Calculated properties

Formula; Space group; Case; Method; Remark; Ionisation energy [eV]
GaCuBeSe₃(010) slab; #8; 5.7 Å thick film; HSE06; -; 5.96
VCs₂F₄(001) slab; #139; 14.6 Å thick film; vdW-DF-C09; not the ground state; 0.43
PbCuF₆(112̄0) slab; #148; 10.8 Å thick film; r2SCAN; -; 8.30
Zn₂YbAs₂(112̄0) slab; #164; 8.3 Å thick film; r2SCAN+SOC; -; 3.36
AlInBP₃(112̄0) slab; #156; 9.3 Å thick film; r2SCAN+D4; -; 5.21
Cu₂CaGeS₄(100) slab; #121; 14.5 Å thick film; HSE06; -; 5.82
ZrCuF₆(100) slab; #12; 8.6 Å thick film; mBEEF; -; 8.31
ordered AgBS₀.₅Se₁.₅(100) slab; #5; 13.5 Å thick film; HSE06; -; 6.26
In₂TeS₄(100) slab; #87; 7.3 Å thick film; WC; -; 5.73
GeO2; -; (001) film, about 10 Å thick; SOGGA; -; 8.24
IrBaP(001) slab; #64; 7.7 Å thick film; r2SCAN; -; 3.87
AcCsS₂(112̄0) slab; #166; 6.6 Å thick film; r2SCAN; -; 3.86
ordered W₀.₅Mo₀.₅S₀.₅Se₁.₅; #11; 2D sheet, 2L; rev-vdW-DF2; -; 5.10
ordered GaP₀.₆As₀.₄(100) slab; #44; 7.8 Å thick film; r2SCAN; -; 5.43
AuKCl₄(001) slab; #14; 18.1 Å thick film; HSE03; -; 7.30
ScYN₂(110) slab; #141; 16.6 Å thick film; r2SCAN; -; 3.16
InLiSe₂(101̄0) slab; #166; 6.7 Å thick film; PBEsol; -; 5.72
Co₂TeO₃Cl₂; #11; 2D sheet, 1L; HSE06; -; 8.02
AlB₂N₃; -; substitutional O impurity at the N site (O(N)) in a sheet, 8.33% O doping; r2SCAN; -; 2.24
Ba₃NF₃(010) slab; #11; 4.0 Å thick film; PBEsol; -; 2.34
Al₄N₂PAs(112̄0) slab; #156; 8.8 Å thick film; r2SCAN; -; 5.04
BiBO3; P21/c; (001) surface, 7.9 Å film; HSE06; -; 6.68
NbOBr2; -; V substituting for Nb in a sheet, 1 in 8; HISS+SOC; -; 6.74
ordered Rb₀.₅Li₀.₅Br(001) slab; #71; 7.7 Å thick film; HSE12s; -; 7.04